Simulation summary

crystal	space group	case	method	remark	result
bare Ru(10-10)	-	recoil ejection of Ru from the surface, kick 25° from the outward normal at a random open azimuth to the Ru atom, which has 8 Ru-Ru bonds to the surface and is outermost, 0.92 nm² cell at 0 K, one trajectory after a recoil of 11.24 eV	r²SCAN molecular dynamics	-	force pulling the Ru back (at 12.9 fs) 2.31 eV/Å; force pulling the Ru back (at 25.44 fs) 2.63 eV/Å; force pulling the Ru back (at 41.23 fs) 3.05 eV/Å; force pulling the Ru back (at 56.03 fs) 2.84 eV/Å; force pulling the Ru back (at 75 fs) 2.26 eV/Å; force pulling the Ru back (at 98.89 fs) 1.61 eV/Å
Zn at the coincidence interface of Ru(0001) with O-terminated α-quartz SiO2(0001)	-	one solute atom per 0.82 nm², matched at 13:4 surface cells, rotated by 13.9°, SiO2 strained by -0.9% and -0.9%	PBEsol	not checked against measurements; an idealized interface, with no sites tried inside the SiO2; may depend strongly on the coverage	segregation energy from a substitutional site in bulk Ru (negative if bound) (most stable site) -0.82 eV
aqueous half-reaction [WOF5(OH)]²⁻ + H⁺ + e⁻ ⇌ [WOF5]²⁻ + H2O	-	-	ωB97M-V/SMD//B3LYP-D4 with 12 explicit outer waters	the method's mean absolute error on like measurements is 0.19 V	standard reduction potential vs SHE 0.37 V
α-cristobalite SiO<sub>2</sub>(101) surface with 4.9 single silanol groups per nm²	-	band of the O-H stretch of OH bonded to Si (one mode per cell) at the reacting site before the step Zr-O-H* + HfCl4 → Zr-O-HfCl3* + HCl (earlier: ZrCl4 binds at O-H and loses Cl as HCl, then H2O replaces the grafted group's Cl with OH, releasing HCl (three times)), lateral cell size 1.6 nm²	PBEsol	such values missed their lab check in r2SCAN+rVV10	harmonic wavenumber 3670 cm-1
reaction CoCp(CO)2* → CoCp(CO)* + CO* on Co/Si-terminated CoSi(100) precovered with 15.4 H per nm²	-	simulation cell of 1.56 nm² in the surface plane	optB88-vdW//rev-vdW-DF2	the same calculation in rev-vdW-DF2 missed its lab check on clean surfaces' barriers; the barrier may be too high, as the path starts above the reactants' lowest state	activation barrier from the adsorbed reactant 0.77 eV; energy of the transition state relative to the gas-phase reactant -0.72 eV; energy of the transition state less that on the clean surface, both relative to the gas 1.19 eV
ordered AlSb<sub>0.125</sub>As<sub>0.875</sub>	F-43m	magnesium interstitial, atomically ordered alloy	r2SCAN	-	distance from the Mg atom to its nearest neighbour, As (charge +2) 2.52 Å
m-HfO<sub>2</sub>	-	complex formed by tin substituting for hafnium and yttrium substituting for hafnium, charge +1, spin 1, about C1 symmetry, nucleus: O with 1 Sn at 2.01 Å, 1 Hf at 2.10 Å, 1 O at 2.25 Å and 1 Y at 2.38 Å, 3.02 Å from the atom with the most spin	DD-PBE0 on HSE06 geometries	-	isotropic ¹⁷O hyperfine coupling a -19.5 MHz; axial ¹⁷O hyperfine coupling b (A∥ = a + 2b) -27.7 MHz; quadrupole coupling eQVzz/h of ¹⁷O 6.15 MHz; net spin on the atom (in its Voronoi cell) 0.349 electrons
non-crystalline Ga-Zn oxide of metal composition Ga:Zn = 5:1	-	O atom (neighbours Ga at 1.86 Å (which has 4 O), Ga at 1.86 Å (4 O), Ga at 1.97 Å (4 O); 2.4 Å from the defect) at an O vacancy (charge 0; the missing O was bonded to 3 Ga; nearest metals Ga at 1.4 Å, Ga at 1.6 Å, Ga at 2.0 Å, Ga at 2.8 Å and Zn at 3.1 Å)	LAK on r²SCAN geometries	such values missed their lab check; a learned potential made the glass	quadrupole coupling C_Q of ¹⁷O 5.44 MHz; field-gradient asymmetry η 0.87
the aqueous cleavage of the Ge-Ge bond of GeH2(GeH3)-GeH3 (a cluster model of germanium) by water	-	4 further explicit waters, in pure water, direct path with no adduct	PBE0-D3(BJ)/SMD//B3LYP-D4	this method missed its lab check; ωB97M-V's barriers for Ge and SiGe are far above those from measured etch rates	Gibbs energy barrier at 25 °C (largest rise from the reactants or any minimum reached first) 165.8 kJ/mol; log10 of the Eyring rate per bond in s⁻¹ (25 °C, in pure water) -16.3
O vacancy near the amorphous La<sub>2</sub>O<sub>3</sub>/amorphous SiO<sub>2</sub> interface	-	4.0 Å deep in the a-La<sub>2</sub>O<sub>3</sub> layer measured from interface 2, bonded to 4 La	HSE06	one site in one model; a metastable level; the glass itself may hold the carrier; not converged with the cell's size; this method missed its lab check; includes rebonding	vertical level above valence band of amorphous La2O3 (charge +1 to 0) 4.69 eV; relaxation energy after the vertical transition (charge +1 to 0) 0.83 eV; vertical level above valence band of amorphous La2O3 (charge 0 to +1) 3.07 eV; relaxation energy after the vertical transition (charge 0 to +1) 0.79 eV; mass-weighted displacement ΔQ between the charge states (+1/0) 18.6 amu^½ Å
wet hydrolysis step breaking the Si–C bond of Si(OH)<sub>3</sub>–CH<sub>2</sub>F, a low-k film cluster model with or without prior plasma exposure	-	+3 explicit H2O, pure H2O, associative	LC-ωPBE-D3(BJ)/SMD//B3LYP-D4	this method missed its lab check; the change with temperature is unreliable	log10 of the Eyring rate per bond in s⁻¹ (80 °C, in pure water) -16.6; log10 of the Eyring rate per bond in s⁻¹ (160 °C, in pure water) -12.9
CuZn	Pm-3m	sheared along [1-11] on (110), cell otherwise free to relax	r2SCAN	-	shear modulus (at small strain) 11.8 GPa
4H-SiC(0001) with one OH on every top-layer Si atom	-	ordered monolayer of the silanetriol C11H27NO3Si (O-H* + R-Si(OH)3 → O-Si(OH)2R* + H2O, R = 11-aminoundecyl), molecules packed at 4.88 per nm², 2 to a cell	optB88-vdW on rev-vdW-DF2 geometries	not checked against measurements; on the hexagonally stacked one of this polytype's two terraces; the silanes aren't cross-linked	reaction energy per molecule (from the uncoated surface and the gas, negative if favourable) -1.29 eV
wurtzite GaN	P63mc	Zn on Ga's site next to interstitial Li, in its lowest form at each charge	r2SCAN	not checked against measurements	lowest principal value of the elastic dipole (positive if it expands the crystal) (charge 0) 6.4 eV; middle principal value of the elastic dipole (positive if it expands the crystal) (charge 0) 6.8 eV; highest principal value of the elastic dipole (positive if it expands the crystal) (charge 0) 7.9 eV
bare Ge(100) in the p(2×2) buckled-dimer reconstruction	-	surface Ge atom (bonded to 3 Ge, and to N of the adsorbate; 0.4 Å below the adsorbate-free surface's top heavy atom) beside intact adsorbed SiMe3(NHSiMe3), surface coverage 0.78 nm⁻²	HSE06 ΔSCF on r²SCAN+rVV10 geometries	its lab check passed, but had no case like this; a 3p hole stands in for the 3d one	core-level Ge 3d5/2 binding energy (from the vacuum level of the adsorbate-free surface, calibrated to one measured line) 34.32 eV; core-level Ge 3d5/2 binding-energy shift (relative to the substrate's own line) 0.50 eV
non-crystalline In-Zn oxide of metal composition In:Zn = 2:1	-	O atom (neighbours In at 2.14 Å (which has 5 O), In at 2.19 Å (5 O), In at 2.31 Å (4 O), In at 2.54 Å (6 O); 2.1 Å from the defect) at an O vacancy (charge 0; the missing O was bonded to 3 In; nearest metals In at 1.9 Å, In at 2.0 Å, In at 2.5 Å, Zn at 3.0 Å and Zn at 3.1 Å), convolved with a 1 eV broadening function, energies calibrated on the observed peak of ZnO	LAK with a full core hole on r²SCAN geometries	such values missed their lab check; a learned potential made the glass	onset of the O K-edge absorption (where the cross-section reaches 0.25 Mb) 530.78 eV; centroid of the O K-edge absorption (over 528 to 548 eV) 537.82 eV; peak energy of the O K-edge absorption (1st of 3 peaks) 532.2 eV; peak energy of the O K-edge absorption (2nd of 3 peaks) 537.5 eV; peak energy of the O K-edge absorption (3rd of 3 peaks) 543.2 eV
a free-standing (100) film of 6 cation layers cut from polar orthorhombic (Pca21) Hf0.5Zr0.5O2	-	polar axis c, Hf and Zr in alternate planes, with 2 NH3 taken up on each face per 26 Å² cell	LDA on r²SCAN+rVV10 geometries	not checked against measurements; sensitive to the arrangement of H	vacuum level at the polarization's positive face minus that at its negative face -0.28 eV
hexagonal La<sub>2</sub>O<sub>3</sub>	P-3m1	complex formed by fluorine substituting for oxygen and yttrium substituting for lanthanum, lowest-energy configuration for each charge state	HSE06	not checked against measurements	relaxation volume (charge +1, Fermi level at the valence band top) -3.5 Å³; relaxation volume (charge +1, Fermi level at the conduction band bottom) -2.7 Å³; slope of the formation energy with tensile biaxial strain in the (001) plane (charge +1, Fermi level at the valence band top) 39 meV/%; slope of the formation energy with tensile strain under uniaxial stress along [100] (charge +1, Fermi level at the valence band top, minimum over orientations) 3 meV/%; slope of the formation energy with tensile strain under uniaxial stress along [100] (charge +1, Fermi level at the valence band top, maximum over orientations) 14 meV/%
O-for-N substitution at a threefold N bonded to three Ga, close to the Al<sub>2</sub>SiO<sub>5</sub>-on-GaN(0001) interface	-	1.3 Å inside GaN from interface 2, Al<sub>2</sub>SiO<sub>5</sub>/GaN on the (000-1) N face	HSE06	one site in one model	net spin moment (charge state 0) 0.00 μB; length of the O atom's shortest bond, to Ga (charge state 0) 1.902 Å; intrinsic atomic orbital (IAO) charge of the O atom (charge state 0) -0.74 e
IrAl	Pm-3m	randomly distributed Ti_Al substitutional defects, c = 2.8/100 per lattice site, or 6% relative to Al sites only	r²SCAN on PBEsol geometries	-	density of states at the Fermi level 0.25 states/(eV atom)
the reaction Hf(N(CH3)2)(NH2)(Cp)* + H* → Hf(NH2)(Cp)* + HN(CH3)2* on Hf/N-terminated HfN(100)	-	-	RPBE//rev-vdW-DF2	the saddle is only one stage's, and another may be higher; DFT didn't follow the whole path	activation barrier from the separately adsorbed reactants 2.04 eV
amorphous Ga-Zn oxide (Ga:Zn = 1:1)	-	O atom (bonded to 1 Ga and 2 Zn; 2.83 Å from the defect) at an O vacancy (charge 0; the missing O was bonded to 1 Ga and 3 Zn; nearest metals Zn at 1.6 Å, Zn at 1.6 Å, Zn at 1.9 Å, Ga at 2.2 Å and Ga at 3.2 Å)	LAK on r²SCAN geometries	such values missed their lab check; a learned potential made the glass	quadrupole coupling C_Q of ¹⁷O 3.64 MHz
free-standing h-BN monolayer with an Fe adatom	-	-	HSE06	such sites, shapes and spins missed their lab check	net spin moment (charge +1) 3 μB; distance from the Fe atom to its nearest neighbour, N (charge +1) 2.28 Å; Bader charge of the Fe atom (charge +1) 0.82 e; net spin moment (charge 0) 4 μB; distance from the Fe atom to its nearest neighbour, B (charge 0) 3.99 Å; Bader charge of the Fe atom (charge 0) 0.03 e
amorphous SiO2 on amorphous InGaZnO4	-	O atom (bonded to 1 O at 1.46 Å, 1 Zn at 2.13 Å, 1 Ga at 2.25 Å and 1 In at 2.35 Å; bonded to the added O; 3.3 Å into the amorphous InGaZnO4 from the interface) at interstitial O (charge 0; 3.2 Å into the amorphous InGaZnO4 from the interface) in a stack	HSE06 ΔSCF	atoms' shifts narrowly missed their lab check; one small model of the interface; includes a wider rearrangement of the stack	core-level O 1s binding-energy shift (relative to the same atom without the defect) 1.63 eV
second transition state in the aqueous cleavage of the B-O bond of B(OH)2-OSi(OH)3 (a cluster model of borosilicate glass) by acid hydrolysis with H3O⁺	-	4 further explicit waters, etchant at 1 mol/L, associative path; at this point: H transfer	B3LYP-D4/C-PCM	-	B-O distance (bond to the leaving group) 1.546 Å; magnitude of the imaginary frequency 323 cm-1
α-Al<sub>2</sub>O<sub>3</sub>(0001) hydroxylated to 15.3 bridging OH/nm²	-	reaction O-TiCl3* + H2O → O-TiCl2(OH)* + HCl (co-reactant's ligand exchange; following O-H* + TiCl4 → O-TiCl3* + HCl; the grafted Ti is bonded to one O and two OH of the surface), periodic cell with a 1.37 nm² cross section	HSE06-D3(BJ)//r²SCAN+rVV10	not checked against measurements	adsorption energy before reaction (negative if bound) -0.75 eV; reaction energy (from the separated reactants to the separated products) 0.29 eV; reaction energy (from the separated reactants to the adsorbed products, before desorption) -0.32 eV; desorption energy of the gaseous product 0.61 eV
Zn solute at a symmetric Σ11 (113)/[1-10] tilt boundary in BCC Mo	-	Mo-site substitution, solute areal density 1.01 nm⁻²	LAK + Landauer transport	the same calculation in r2SCAN missed its lab check on pure metals' clean boundaries; may not be converged	specific resistance added to the clean boundary's 0.026 fΩ m²; specific resistance 0.936 fΩ m²; mean electron reflection probability 52.4 %; Landauer conductance per area 0.5598 ×10¹⁵ S/m²
ZB GaAs	-	complex formed by nitrogen substituting for arsenic and zinc substituting for gallium, charge -1, atom: N with 3 Ga at 2.02 Å and 1 Zn at 2.12 Å, part of the defect	r²SCAN ΔSCF	such values missed their lab check; one k-point can split like atoms by about 0.3 eV	core-level N 1s binding-energy shift (relative to N on As's site at charge 0) -0.51 eV; initial-state part of the N 1s shift (relative to N on As's site at charge 0) -0.60 eV; final-state (screening) part of the N 1s shift (relative to N on As's site at charge 0) 0.09 eV
Th diffusion along the coincidence interface of Ir(111) with two sheets of graphene	-	supercell with 13:16 surface unit cells, rotation angle 13.9°, in-plane strains in graphene of -0.5% and -0.5%	rev-vdW-DF2	the same calculation in r2SCAN missed its lab check; an idealized interface	activation energy including any defect formation (along [-101]) 3.35 eV; activation energy including any defect formation (along [1-21]) 3.35 eV; activation energy in the easiest direction minus the bulk's 0.21 eV; activation energy in the easiest direction minus the bulk's, plus the segregation energy -4.29 eV
non-crystalline In-Ga oxide of metal composition In:Ga = 1:2	-	Ga atom (bonded to 5 O at 1.86 to 2.00 Å), pristine, quenched model 3	HSE06 on r²SCAN geometries	such values missed their lab check; a learned potential made the glass	quadrupole coupling C_Q of ⁷¹Ga 10.9 MHz
Ga<sub>2</sub>O<sub>3</sub> (amorphous)	-	Ga atom (bonded to 5 O at 1.88 to 2.25 Å), pristine, quenched model 8	r2SCAN	such values missed their lab check; a learned potential made the glass	quadrupole coupling C_Q of ⁷¹Ga 22.6 MHz; field-gradient asymmetry η 0.60
initially bare MgO(100), after replacing 0.7 O per nm² by S	-	1.41 nm² cell	r²SCAN+rVV10	-	mean Bader charge before the modification (surface Mg bonded to 1 S of the added atoms) 1.74 e; mean Bader charge after the modification (surface Mg bonded to 1 S of the added atoms) 1.73 e; mean length of the intact back bonds to O before the modification (surface Mg bonded to 1 S of the added atoms) 2.094 Å; mean length of the intact back bonds to O after the modification (surface Mg bonded to 1 S of the added atoms) 2.104 Å